Calculated properties

formula; space group; case; functional; remark; result
cubic Mo; #229; under a constant hydrostatic pressure of 8 GPa, in tension along [111], other stresses relaxed, stress and strain counted from the hydrostatic state; DFT-PBEsol; -; "true tensile stress (at 15% tensile strain) 28.6 GPa; true tensile stress (at 17.5% tensile strain) 31.5 GPa; true tensile stress (at 20% tensile strain) 33.9 GPa; true tensile stress (at 22.5% tensile strain) 35.4 GPa; true tensile stress (at 25% tensile strain) 34.5 GPa"
cubic Al; #225; under a constant hydrostatic pressure of 8 GPa, in tension along [111], other stresses relaxed, stress and strain counted from the hydrostatic state; RPBE; past the first instability in r2SCAN; "true tensile stress (at 20% tensile strain) 15.8 GPa; true tensile stress (at 22.5% tensile strain) 16.5 GPa; true tensile stress (at 25% tensile strain) 17.1 GPa; true tensile stress (at 27.5% tensile strain) 17.5 GPa; true tensile stress (at 30% tensile strain) 17.8 GPa; true tensile stress (at 32.5% tensile strain) 17.9 GPa"
CoSi2; Fm-3m; fluorite-type structure, under a constant hydrostatic pressure of 8 GPa, in tension along [111], other stresses relaxed, stress and strain counted from the hydrostatic state; DFT-PBEsol; -; "true tensile stress (at 1% tensile strain) 2.57 GPa; true tensile stress (at 2.5% tensile strain) 6.19 GPa; true tensile stress (at 5% tensile strain) 11.1 GPa; true tensile stress (at 7.5% tensile strain) 14.3 GPa; true tensile stress (at 8.8% tensile strain) 14.8 GPa; true tensile stress (at 9.4% tensile strain) 15.0 GPa"
cubic Fe; #229; in tension along [111], other stresses relaxed; DFT (r2SCAN); functionals differ widely for this metal; "true tensile stress (at 15% tensile strain) 20.9 GPa; true tensile stress (at 17.5% tensile strain) 22.4 GPa; true tensile stress (at 20% tensile strain) 23.5 GPa; true tensile stress (at 22.5% tensile strain) 24.2 GPa"